G0W0@PBEsol predicts that Sc3HfN4 (#221) (start: PBEsol) (remark: a lower bound) has a τh at 2 eV (G₀W₀, PBEsol starting point) of 32.9 fs and a hole inelastic mean free path at 2 eV (G0W0 on top of PBEsol) of 15.1 nm. G0W0@PBEsol predicts that 3R-NbS2 (start: PBEsol) has a τh at 2 eV (G₀W₀, PBEsol starting point) of 3.0 fs, a hole inelastic mean free path at 2 eV (G0W0 on top of PBEsol) of 1.1 nm and an electron inelastic mean free path at 5 eV (G0W0 on top of PBEsol) of 0.4 nm.